First-principles data

Formula, System, Theory, Remark, Segregation energy ΔE_seg from a bulk Mo substitutional site (negative if bound) [eV]
Ca segregant at the Σ3 (111)[11̄0] STGB in bcc Mo, "substituting for Mo 3.8 Å from the boundary plane, one solute atom per 0.69 nm²", DFT (r2SCAN), this method missed its lab check, 0.27